{"compound": "Si⁰–Si²⁺–O pathway for silicon migration (entry 22, Si–Si distance of 2.38 Å and Si–O–Si angle of 139°) in model A of the interface between (001) silicon and SiO2", "method": "PET-MAD (a learned potential, repeats: 2x2x1)", "formation energy relative to the atom in crystalline Si [eV]": 3.70}